Within LAK + Boltzmann transport with a constant mean free path, Pd3In (Pm-3m) (r2SCAN structure) (remark: not checked against measurements) is found to have an orbital contribution to the transverse MR ratio (3-axis avg., B·λ = 100 T·nm) of 1.2 %, an orbital contribution to the transverse MR ratio (3-axis avg., B·λ = 1000 T·nm) of 35 %, an orbital magnetoresistance with field parallel to current (average of three axes, B times mean free path = 100 T nm) of 0.57 % and an orbital magnetoresistance with field parallel to current (average of three axes, B times mean free path = 1000 T nm) of 12 %.

Within r²SCAN+SOC + Boltzmann transport with a constant mean free path, thallium monotelluride (TlTe) (I4/mcm) (r2SCAN lattice parameters and atomic positions) (remark: not checked against measurements; without dispersion, so weakly bound layers or chains may lie too far apart) is found to have an orbital contribution to the transverse MR ratio (3-axis avg., B·λ = 100 T·nm) of 2.7 %, an orbital contribution to the transverse MR ratio (3-axis avg., B·λ = 1000 T·nm) of 49 %, an orbital magnetoresistance with field parallel to current (average of three axes, B times mean free path = 100 T nm) of 1.4 % and an orbital magnetoresistance with field parallel to current (average of three axes, B times mean free path = 1000 T nm) of 12 %.

Within LAK + Boltzmann transport with a constant mean free path, nickel monosilicide (NiSi) (Pmmn) (r²SCAN geometry, a < b < c setting) (remark: not checked against measurements) is found to have an orbital contribution to the transverse MR ratio (3-axis avg., B·λ = 100 T·nm) of 0.73 %, an orbital contribution to the transverse MR ratio (3-axis avg., B·λ = 1000 T·nm) of 31 %, an orbital magnetoresistance with field parallel to current (average of three axes, B times mean free path = 100 T nm) of 0.41 % and an orbital magnetoresistance with field parallel to current (average of three axes, B times mean free path = 1000 T nm) of 13 %.

MoBe12 (I4/mmm) (r2SCAN structure) was studied in HSE06 + Boltzmann transport with a constant mean free path (remark: not checked against measurements), where its orbital contribution to the transverse MR ratio (3-axis avg., B·λ = 100 T·nm) equals 3.1 %, its orbital contribution to the transverse MR ratio (3-axis avg., B·λ = 1000 T·nm) equals 71 %, its orbital magnetoresistance with field parallel to current (average of three axes, B times mean free path = 100 T nm) equals 1.2 % and its orbital magnetoresistance with field parallel to current (average of three axes, B times mean free path = 1000 T nm) equals 16 %.

Within r²SCAN+SOC + Boltzmann transport with a constant mean free path, Ir₂ZnB₂ (I4/mmm) (r2SCAN lattice parameters and atomic positions) (remark: not checked against measurements) is found to have an orbital contribution to the transverse MR ratio (3-axis avg., B·λ = 100 T·nm) of 3.5 %, an orbital contribution to the transverse MR ratio (3-axis avg., B·λ = 1000 T·nm) of 110 %, an orbital magnetoresistance with field parallel to current (average of three axes, B times mean free path = 100 T nm) of 1.5 % and an orbital magnetoresistance with field parallel to current (average of three axes, B times mean free path = 1000 T nm) of 20 %.

Within r²SCAN+SOC + Boltzmann transport with a constant mean free path, Zr₂Rh (I4/mcm) (r2SCAN lattice parameters and atomic positions) (remark: not checked against measurements; the lattice has imaginary phonons at 295 K in one or more functionals) is found to have an orbital contribution to the transverse MR ratio (3-axis avg., B·λ = 100 T·nm) of 2.0 %, an orbital contribution to the transverse MR ratio (3-axis avg., B·λ = 1000 T·nm) of 57 %, an orbital magnetoresistance with field parallel to current (average of three axes, B times mean free path = 100 T nm) of 0.95 % and an orbital magnetoresistance with field parallel to current (average of three axes, B times mean free path = 1000 T nm) of 22 %.

Ni₅Sb₂ (C2/m) (r2SCAN-relaxed structure, b < c < a) was studied in PBEsol + Boltzmann transport with a constant mean free path (remark: not checked against measurements), where its orbital contribution to the transverse MR ratio (3-axis avg., B·λ = 100 T·nm) equals 3.8 %, its orbital contribution to the transverse MR ratio (3-axis avg., B·λ = 1000 T·nm) equals 73 %, its orbital magnetoresistance with field parallel to current (average of three axes, B times mean free path = 100 T nm) equals 2.2 % and its orbital magnetoresistance with field parallel to current (average of three axes, B times mean free path = 1000 T nm) equals 32 %.

Within HSE06 + Boltzmann transport with a constant mean free path, Li₅Sn₂ (R3̄m) (r2SCAN lattice parameters and atomic positions) (remark: not checked against measurements) is found to have an orbital contribution to the transverse MR ratio (3-axis avg., B·λ = 100 T·nm) of 0.45 %, an orbital contribution to the transverse MR ratio (3-axis avg., B·λ = 1000 T·nm) of 18 %, an orbital magnetoresistance with field parallel to current (average of three axes, B times mean free path = 100 T nm) of 0.34 % and an orbital magnetoresistance with field parallel to current (average of three axes, B times mean free path = 1000 T nm) of 15 %.

Within PBEsol + Boltzmann transport with a constant mean free path, YCBr (C2/m) (r²SCAN geometry, b < a < c setting) (remark: not checked against measurements; without dispersion, so weakly bound layers or chains may lie too far apart) is found to have an orbital contribution to the transverse MR ratio (3-axis avg., B·λ = 100 T·nm) of 0.94 %, an orbital contribution to the transverse MR ratio (3-axis avg., B·λ = 1000 T·nm) of 38 %, an orbital magnetoresistance with field parallel to current (average of three axes, B times mean free path = 100 T nm) of 0.69 % and an orbital magnetoresistance with field parallel to current (average of three axes, B times mean free path = 1000 T nm) of 19 %.

Mg₅Tl₂ (Ibam) (r2SCAN cell and atomic positions, with b > a > c) was studied in r²SCAN + Boltzmann transport with a constant mean free path (remark: not checked against measurements), where its orbital contribution to the transverse MR ratio (3-axis avg., B·λ = 100 T·nm) equals 4.8 %, its orbital contribution to the transverse MR ratio (3-axis avg., B·λ = 1000 T·nm) equals 78 %, its orbital magnetoresistance with field parallel to current (average of three axes, B times mean free path = 100 T nm) equals 2.5 % and its orbital magnetoresistance with field parallel to current (average of three axes, B times mean free path = 1000 T nm) equals 30 %.

Mg₅In₂ (Ibam) (r2SCAN cell and atomic positions, with b > a > c) was studied in r²SCAN+SOC + Boltzmann transport with a constant mean free path (remark: not checked against measurements), where its orbital contribution to the transverse MR ratio (3-axis avg., B·λ = 100 T·nm) equals 4.3 %, its orbital contribution to the transverse MR ratio (3-axis avg., B·λ = 1000 T·nm) equals 77 %, its orbital magnetoresistance with field parallel to current (average of three axes, B times mean free path = 100 T nm) equals 2.0 % and its orbital magnetoresistance with field parallel to current (average of three axes, B times mean free path = 1000 T nm) equals 26 %.

LaIrGe₃ (I4mm) (r2SCAN lattice parameters and atomic positions) was studied in r²SCAN+SOC + Boltzmann transport with a constant mean free path (remark: not checked against measurements), where its orbital contribution to the transverse MR ratio (3-axis avg., B·λ = 100 T·nm) equals 0.82 %, its orbital contribution to the transverse MR ratio (3-axis avg., B·λ = 1000 T·nm) equals 28 %, its orbital magnetoresistance with field parallel to current (average of three axes, B times mean free path = 100 T nm) equals 0.39 % and its orbital magnetoresistance with field parallel to current (average of three axes, B times mean free path = 1000 T nm) equals 11 %.

Nb₂B₃ (Cmcm) (r2SCAN cell and atomic positions, with b > a > c) was studied in HSE06 + Boltzmann transport with a constant mean free path (remark: not checked against measurements), where its orbital contribution to the transverse MR ratio (3-axis avg., B·λ = 100 T·nm) equals 2.0 %, its orbital contribution to the transverse MR ratio (3-axis avg., B·λ = 1000 T·nm) equals 49 %, its orbital magnetoresistance with field parallel to current (average of three axes, B times mean free path = 100 T nm) equals 0.95 % and its orbital magnetoresistance with field parallel to current (average of three axes, B times mean free path = 1000 T nm) equals 18 %.

Within r²SCAN + Boltzmann transport with a constant mean free path, orthorhombic copper(II) sulfide (Cmcm) (r²SCAN geometry, a < b < c setting) (remark: not checked against measurements) is found to have an orbital contribution to the transverse MR ratio (3-axis avg., B·λ = 100 T·nm) of 0.78 %, an orbital contribution to the transverse MR ratio (3-axis avg., B·λ = 1000 T·nm) of 28 %, an orbital magnetoresistance with field parallel to current (average of three axes, B times mean free path = 100 T nm) of 0.55 % and an orbital magnetoresistance with field parallel to current (average of three axes, B times mean free path = 1000 T nm) of 6.1 %.

LiAuSn (P6₃/mmc) (r2SCAN lattice parameters and atomic positions) was studied in LAK + Boltzmann transport with a constant mean free path (remark: not checked against measurements), where its orbital contribution to the transverse MR ratio (3-axis avg., B·λ = 100 T·nm) equals 2.4 %, its orbital contribution to the transverse MR ratio (3-axis avg., B·λ = 1000 T·nm) equals 49 %, its orbital magnetoresistance with field parallel to current (average of three axes, B times mean free path = 100 T nm) equals 1.0 % and its orbital magnetoresistance with field parallel to current (average of three axes, B times mean free path = 1000 T nm) equals 14 %.

Zr₂Sb (I4/mmm) (r2SCAN lattice parameters and atomic positions) was studied in HSE06 + Boltzmann transport with a constant mean free path (remark: not checked against measurements), where its orbital contribution to the transverse MR ratio (3-axis avg., B·λ = 100 T·nm) equals 2.3 %, its orbital contribution to the transverse MR ratio (3-axis avg., B·λ = 1000 T·nm) equals 59 %, its orbital magnetoresistance with field parallel to current (average of three axes, B times mean free path = 100 T nm) equals 0.96 % and its orbital magnetoresistance with field parallel to current (average of three axes, B times mean free path = 1000 T nm) equals 20 %.

Within r²SCAN + Boltzmann transport with a constant mean free path, Zr₂Al₃ (Fdd2) (r2SCAN cell and atomic positions, with b > a > c) (remark: not checked against measurements) is found to have an orbital contribution to the transverse MR ratio (3-axis avg., B·λ = 100 T·nm) of 1.5 %, an orbital contribution to the transverse MR ratio (3-axis avg., B·λ = 1000 T·nm) of 43 %, an orbital magnetoresistance with field parallel to current (average of three axes, B times mean free path = 100 T nm) of 0.52 % and an orbital magnetoresistance with field parallel to current (average of three axes, B times mean free path = 1000 T nm) of 15 %.

Within PBEsol + Boltzmann transport with a constant mean free path, Li₂Ca (Fd3̄m) (r2SCAN lattice parameters and atomic positions) (remark: not checked against measurements) is found to have an orbital contribution to the transverse MR ratio (3-axis avg., B·λ = 100 T·nm) of 4.0 %, an orbital contribution to the transverse MR ratio (3-axis avg., B·λ = 1000 T·nm) of 69 %, an orbital magnetoresistance with field parallel to current (average of three axes, B times mean free path = 100 T nm) of 2.3 % and an orbital magnetoresistance with field parallel to current (average of three axes, B times mean free path = 1000 T nm) of 34 %.

Within LAK + Boltzmann transport with a constant mean free path, CaAgBi (P6₃/mmc) (r2SCAN lattice parameters and atomic positions) (remark: not checked against measurements; without dispersion, so weakly bound layers or chains may lie too far apart; its Fermi surface is small, so slight doping could change this greatly) is found to have an orbital contribution to the transverse MR ratio (3-axis avg., B·λ = 100 T·nm) of 5.9 %, an orbital contribution to the transverse MR ratio (3-axis avg., B·λ = 1000 T·nm) of 280 %, an orbital magnetoresistance with field parallel to current (average of three axes, B times mean free path = 100 T nm) of 0.92 % and an orbital magnetoresistance with field parallel to current (average of three axes, B times mean free path = 1000 T nm) of 12 %.

Within r²SCAN+SOC + Boltzmann transport with a constant mean free path, Ag₃O (P3̄1m) (r2SCAN lattice parameters and atomic positions) (remark: not checked against measurements; it has a gap, or nearly one, in some functional, so may be no metal) is found to have an orbital contribution to the transverse MR ratio (3-axis avg., B·λ = 100 T·nm) of 1.2 %, an orbital contribution to the transverse MR ratio (3-axis avg., B·λ = 1000 T·nm) of 79 %, an orbital magnetoresistance with field parallel to current (average of three axes, B times mean free path = 100 T nm) of 0.50 % and an orbital magnetoresistance with field parallel to current (average of three axes, B times mean free path = 1000 T nm) of 20 %.

SrIn₃ (P6₃/mmc) (r2SCAN lattice parameters and atomic positions) was studied in LAK + Boltzmann transport with a constant mean free path (remark: not checked against measurements), where its orbital contribution to the transverse MR ratio (3-axis avg., B·λ = 100 T·nm) equals 3.3 %, its orbital contribution to the transverse MR ratio (3-axis avg., B·λ = 1000 T·nm) equals 78 %, its orbital magnetoresistance with field parallel to current (average of three axes, B times mean free path = 100 T nm) equals 1.3 % and its orbital magnetoresistance with field parallel to current (average of three axes, B times mean free path = 1000 T nm) equals 23 %.

cubic copper diselenide (r2SCAN lattice parameters and atomic positions) was studied in HSE06 + Boltzmann transport with a constant mean free path (remark: not checked against measurements), where its orbital contribution to the transverse MR ratio (3-axis avg., B·λ = 100 T·nm) equals 0.75 %, its orbital contribution to the transverse MR ratio (3-axis avg., B·λ = 1000 T·nm) equals 23 %, its orbital magnetoresistance with field parallel to current (average of three axes, B times mean free path = 100 T nm) equals 0.32 % and its orbital magnetoresistance with field parallel to current (average of three axes, B times mean free path = 1000 T nm) equals 5.2 %.

Within HSE06 + Boltzmann transport with a constant mean free path, LiPd (P-6m2) (r2SCAN structure) (remark: not checked against measurements) is found to have an orbital contribution to the transverse MR ratio (3-axis avg., B·λ = 100 T·nm) of 0.17 %, an orbital contribution to the transverse MR ratio (3-axis avg., B·λ = 1000 T·nm) of 8.6 %, an orbital magnetoresistance with field parallel to current (average of three axes, B times mean free path = 100 T nm) of 0.006 % and an orbital magnetoresistance with field parallel to current (average of three axes, B times mean free path = 1000 T nm) of 0.22 %.

Within r²SCAN + Boltzmann transport with a constant mean free path, NbIr (P4/mmm) (r2SCAN lattice parameters and atomic positions) (remark: not checked against measurements; the lattice has imaginary phonons at 295 K in one or more functionals) is found to have an orbital contribution to the transverse MR ratio (3-axis avg., B·λ = 100 T·nm) of 0.41 %, an orbital contribution to the transverse MR ratio (3-axis avg., B·λ = 1000 T·nm) of 13 %, an orbital magnetoresistance with field parallel to current (average of three axes, B times mean free path = 100 T nm) of 0.16 % and an orbital magnetoresistance with field parallel to current (average of three axes, B times mean free path = 1000 T nm) of 6.0 %.

Within r²SCAN+SOC + Boltzmann transport with a constant mean free path, Hf₂CuGe₄ (Cmcm) (r2SCAN cell and atomic positions, with b > a > c) (remark: not checked against measurements) is found to have an orbital contribution to the transverse MR ratio (3-axis avg., B·λ = 100 T·nm) of 3.3 %, an orbital contribution to the transverse MR ratio (3-axis avg., B·λ = 1000 T·nm) of 82 %, an orbital magnetoresistance with field parallel to current (average of three axes, B times mean free path = 100 T nm) of 1.6 % and an orbital magnetoresistance with field parallel to current (average of three axes, B times mean free path = 1000 T nm) of 22 %.

SrIr₂B₂ (Fddd) (r²SCAN geometry, a < b < c setting) was studied in r²SCAN + Boltzmann transport with a constant mean free path (remark: not checked against measurements), where its orbital contribution to the transverse MR ratio (3-axis avg., B·λ = 100 T·nm) equals 1.9 %, its orbital contribution to the transverse MR ratio (3-axis avg., B·λ = 1000 T·nm) equals 59 %, its orbital magnetoresistance with field parallel to current (average of three axes, B times mean free path = 100 T nm) equals 0.80 % and its orbital magnetoresistance with field parallel to current (average of three axes, B times mean free path = 1000 T nm) equals 14 %.

Within PBEsol + Boltzmann transport with a constant mean free path, C14 MoBe₂ (r2SCAN lattice parameters and atomic positions) (remark: not checked against measurements) is found to have an orbital contribution to the transverse MR ratio (3-axis avg., B·λ = 100 T·nm) of 2.7 %, an orbital contribution to the transverse MR ratio (3-axis avg., B·λ = 1000 T·nm) of 61 %, an orbital magnetoresistance with field parallel to current (average of three axes, B times mean free path = 100 T nm) of 1.1 % and an orbital magnetoresistance with field parallel to current (average of three axes, B times mean free path = 1000 T nm) of 19 %.

Within PBEsol + Boltzmann transport with a constant mean free path, BaAl2Si2 (Cmcm) (r2SCAN structure, axes a < c < b) (remark: not checked against measurements) is found to have an orbital contribution to the transverse MR ratio (3-axis avg., B·λ = 100 T·nm) of 3.5 %, an orbital contribution to the transverse MR ratio (3-axis avg., B·λ = 1000 T·nm) of 76 %, an orbital magnetoresistance with field parallel to current (average of three axes, B times mean free path = 100 T nm) of 1.7 % and an orbital magnetoresistance with field parallel to current (average of three axes, B times mean free path = 1000 T nm) of 18 %.

ScPt₂Si (Cmcm) (crystal structure from r2SCAN, cell edges a, c, b in order of increasing length) was studied in r²SCAN+SOC + Boltzmann transport with a constant mean free path (remark: not checked against measurements), where its orbital contribution to the transverse MR ratio (3-axis avg., B·λ = 100 T·nm) equals 0.91 %, its orbital contribution to the transverse MR ratio (3-axis avg., B·λ = 1000 T·nm) equals 34 %, its orbital magnetoresistance with field parallel to current (average of three axes, B times mean free path = 100 T nm) equals 0.19 % and its orbital magnetoresistance with field parallel to current (average of three axes, B times mean free path = 1000 T nm) equals 6.3 %.

Within r²SCAN + Boltzmann transport with a constant mean free path, YPdTl (P-62m) (r2SCAN structure) (remark: not checked against measurements) is found to have an orbital contribution to the transverse MR ratio (3-axis avg., B·λ = 100 T·nm) of 3.2 %, an orbital contribution to the transverse MR ratio (3-axis avg., B·λ = 1000 T·nm) of 66 %, an orbital magnetoresistance with field parallel to current (average of three axes, B times mean free path = 100 T nm) of 1.2 % and an orbital magnetoresistance with field parallel to current (average of three axes, B times mean free path = 1000 T nm) of 19 %.

Within r²SCAN + Boltzmann transport with a constant mean free path, Ni₆Si₂B (P6̄2m) (r2SCAN lattice parameters and atomic positions) (remark: not checked against measurements) is found to have an orbital contribution to the transverse MR ratio (3-axis avg., B·λ = 100 T·nm) of 1.1 %, an orbital contribution to the transverse MR ratio (3-axis avg., B·λ = 1000 T·nm) of 34 %, an orbital magnetoresistance with field parallel to current (average of three axes, B times mean free path = 100 T nm) of 0.44 % and an orbital magnetoresistance with field parallel to current (average of three axes, B times mean free path = 1000 T nm) of 12 %.

IrSn4 (Ccce) (r2SCAN structure, axes c < a < b) was studied in r²SCAN + Boltzmann transport with a constant mean free path (remark: not checked against measurements), where its orbital contribution to the transverse MR ratio (3-axis avg., B·λ = 100 T·nm) equals 3.1 %, its orbital contribution to the transverse MR ratio (3-axis avg., B·λ = 1000 T·nm) equals 59 %, its orbital magnetoresistance with field parallel to current (average of three axes, B times mean free path = 100 T nm) equals 1.6 % and its orbital magnetoresistance with field parallel to current (average of three axes, B times mean free path = 1000 T nm) equals 24 %.